cinnabar (mercury(II) sulfide), temperature: 600, bands: hse06, carriers: electrons, doping: 19 | r2SCAN's bands fitted to HSE06's (with spin-orbit coupling) | HSE06+SOC band gap of the bands used 2.51 eV
H5Nb6O7Ta3 (P4/mmm) | r2SCAN | bulk modulus B0 244 GPa
LaCuTeSe (P21/c) | Boltzmann equation in r2SCAN+rVV10 | off-diagonal fraction κOD/κL at 300 K (BTE, r2SCAN) 9.75 % | ratio of κL in the most conductive direction to that in the least conductive at 300 K (Boltzmann transport, r²SCAN) 1.90 | 300 K lattice thermal conductivity (LTC) in the lowest-κ direction from r2SCAN Boltzmann transport calculations 1.27 W/m·K | mean fractional phonon linewidth at T = 300 K from r²SCAN Boltzmann transport calculations 2.57 % | Tr(κL)/3 at 300 K from DFT (r2SCAN) and the Boltzmann transport equation 1.77 W/m·K
LiTi3N4 (Pm-3m) | r2SCAN | average volume per atom 9.1 Å3/atom
O21Sr9W4 (R-3c) | r2SCAN | E_form -2.92 eV per atom
HfTiO4 (P21) | r2SCAN | G-modulus 98 GPa | E 251 GPa
Nb3O6Sc (P6_3/mcm) | r2SCANh | E_form -2.98 eV per atom
Cd2HgSeTe2 (010) surface (Cmc2_1) | r2SCAN+rVV10 | surface energy γ 0.30 J/m2
BiS3Sb (P2_1/m) | r2SCAN | E_form -0.34 eV per atom
Mg12S22Se (P-3) | HSE06 | average volume per atom 19.2 Å3/atom
BiO19Sb7 (Pc) | r2SCAN, harmonic | lowest zone-center optical phonon frequency from r2SCAN (imaginary modes shown as negative) 21 cm^-1 | highest optical phonon frequency at the Gamma point calculated with r2SCAN without LO/TO splitting 863 cm^-1 | r2SCAN frequency of the softest cell-doubling mode (imaginary shown as negative) 16 cm^-1 | largest imaginary phonon frequency (r2SCAN, given as negative, 0 if none) 0 cm^-1 | highest r2SCAN phonon frequency 895 cm^-1 | mean phonon wavenumber at the r²SCAN level 392 cm^-1
CaHgO6Ti2 (P4_22_12) | r2SCAN | net magnetic moment μ 0.00 μ_B/atom
P-aurous bromide | r2SCAN | G-modulus 5 GPa | E 14 GPa
CuNi3O7 (P-1) | r2SCAN | D_calc 5.49 g cm⁻³ | formation energy ΔEcp relative to the most competing phases 31 meV per atom | crystal binding energy relative to isolated atoms 4.29 eV per atom
AlCoSi (F-43m) | r2SCAN | G-modulus 60.7 GPa | E 162 GPa
PtN2 (Pa-3), temperature: 600, bands: hse06, doping: 21 | Boltzmann transport at a constant relaxation time (r2SCAN's bands fitted to HSE06's, with spin-orbit coupling) | n-type Seebeck coefficient S (CRTA, n = 10²¹ cm⁻³, T = 600 K) -247 μV K⁻¹ | electron transport effective mass at 600 K and a carrier density of 10²¹ cm⁻³ 0.94 m_e | Fermi surface complexity factor at an electron concentration of 10²¹ cm⁻³ and 600 K 21.0 | maximum n-type power factor at 600 K (τ = 10 fs) 183.4 μW/(cm K²) | maximum n-type power factor along the best axis at 600 K (τ = 10 fs) 183.4 μW/(cm K²) | thermoelectric power factor (PF) anisotropy ratio, best/worst axis, with electron doping optimized for the best axis (T = 600 K) 1.0